Simulation summary

Crystal; Case; Theory; Remark; Surface stress along the cell's 5.34 Å edge (positive if tensile) [N/m]; Surface stress perpendicular to the cell's 5.34 Å edge (positive if tensile) [N/m]; Magnitude of the shear surface stress along the cell's 5.34 Å edge [N/m]
unsupported (112) thin film of I41/amd anatase TiO2 with a thickness of 6 metal-atom layers; each surface carrying 3 added HF per 29 Å²; r2SCAN+rVV10; not checked against measurements; -0.70; 0.74; 0.00